Calculated properties

HSE06 ΔSCF on r2SCAN geometries gives a nearest-neighbor N_O–Na_i pair in low quartz (silica) (charge 0, atom: N with 2 Si at 1.63 Å and 1 Na at 2.32 Å, part of the defect) (remark: such values missed their lab check) a N 1s core-level binding energy shift relative to substitutional N on the O site in charge state -1 of 1.31 eV. r2SCAN ΔSCF predicts that the Ga_i defect in wurtzite gallium nitride (charge +3, atom: N with 5 Ga at 1.95 to 2.14 Å, 1.9 Å from the defect) (remark: such values missed their lab check) has a N 1s core-electron binding energy shift (ΔCEBE) relative to the pristine lattice of 1.75 eV, a N 1s BE shift due to initial-state effects, relative to the perfect lattice of 1.97 eV and a final-state term of the N 1s CLS (referenced to the defect-free bulk) of -0.22 eV.